DFT results

## TiTa3NbC5 (Cm), neutral C vacancy (next to 1 Nb and 5 Ta), 30-atom cell
r2SCAN results
density of states within about 0.4 eV of the Fermi level: 0.295 states/eV per atom

## In<sub>2</sub>S<sub>2</sub>Se (R-3m), two-dimensional crystal, 1 ML
r2SCAN+D3(BJ) results
ionization energy: 6.9 eV

## niobium iron boride Nb<sub>2</sub>FeB<sub>2</sub> (P4/mbm), neutral missing B atom, 30-atom simulation cell
PBEsol results
density of states within about 0.4 eV of the Fermi level: 0.576 states/eV per atom
spin polarisation near the Fermi level: 32.45 %
net spin moment of the cell: 8.106 μB
largest spin moment on one atom: 1.558 μB

## magnesium scandium germanide MgSc<sub>2</sub>Ge<sub>2</sub> (P4/mbm)
PET-OMat-S (machine-learned potential) results
lowest optical phonon at the zone centre (negative if imaginary): 127.5 cm⁻¹

## In<sub>2</sub>Ga<sub>8</sub>P<sub>5</sub>Sb<sub>5</sub> (Cm), neutral missing Sb atom (site 1 of 5), 40-atom simulation cell
r2SCAN results
mean outward shift of the defect site's first shell of neighbours: -0.296 Å
largest shift of a host atom: 0.769 Å

## Sc4Rh5In (P4/mmm), (110) surface, 9.1 Å film
HSE06 results
remark: doubtful: the k-mesh, or the interpolation on it, may be too coarse
work function: 4.1 eV

## In<sub>2</sub>GaAs<sub>2</sub>Sb (I-4m2)
r2SCAN results
formation energy: -0.3 eV/atom

## Ta5WAl2C4 (P-3m1), neutral W-on-Ta antisite (site 3 of 3), 48-atom cell
r2SCAN results
mean outward shift of the defect site's first shell of neighbours: -0.016 Å
largest shift of a host atom: 0.023 Å

## MgHg4Se5 (F222)
rSCAN results
computed gap between filled and empty levels: 0.000 eV

## BaPt<sub>4</sub>Al<sub>6</sub> intermetallic (P-6m2), neutral Al interstitial, 33-atom simulation cell
r2SCAN results
remark: doubtful: a label or description may not fit the structure that was computed
largest shift of a host atom: 2.140 Å

## yttrium sulfide Y<sub>5</sub>S<sub>7</sub> (C2/m), Se at the S position (site 2 of 4), 1 out of 21
MACE-MPA-0 (machine-learned potential) results
substitution energy: 0.5 eV

## CoNi<sub>6</sub>Cu intermetallic (P4/mmm), Zn at the Ni position (next to 4 Co and 8 Ni), 1 out of 24
r2SCAN results
lattice constant a: 3.509 Å
lattice constant c: 6.960 Å
mean distance from the doped site to its 12 nearest neighbours: 2.487 Å
change in volume per atom: 0.721 %